First-principles data

At the GGA-PBEsol level, an ordered substitutional alloy with Mo occupying 1/16 of the Cu sites in Cu (space group Fm-3m, #225) (neutral Cu₁₅Mo cell of space group Im-3m, uniaxial tension along [110], other stress components relaxed) shows a σ_true (tension, ε = 1%) of 1.35 GPa, a σ_true (tension, ε = 2.5%) of 2.99 GPa, a σ_true (tension, ε = 5%) of 4.54 GPa, a σ_true (tension, ε = 6.2%) of 4.83 GPa, a σ_true (tension, ε = 6.9%) of 4.86 GPa and a σ_true (tension, ε = 7.2%) of 4.85 GPa.

At the r²SCAN level, an ordered substitutional alloy with Be occupying 1/8 of the In sites in InP (space group F-43m, #216) (neutral In₇BeP₈ supercell, space group F-43m, uniaxial tension along [111], all other stress components relaxed) shows a σ_true (tension, ε = 20.6%) of 10.8 GPa, a σ_true (tension, ε = 21.2%) of 10.3 GPa and a σ_true (tension, ε = 22.5%) of 8.77 GPa.

According to RPBE, cubic ZrN (space group Fm-3m, #225) (uniaxial deformation normal to the (111) planes, Poisson effect suppressed) (remark: past the first instability in r2SCAN) has a σ_true (tension, ε = 18%) of 49.8 GPa, a σ_true (tension, ε = 21%) of 55.1 GPa, a σ_true (tension, ε = 24%) of 59.8 GPa, a σ_true (tension, ε = 27%) of 63.8 GPa, a σ_true (tension, ε = 30%) of 67.3 GPa and a σ_true (tension, ε = 33%) of 70.2 GPa.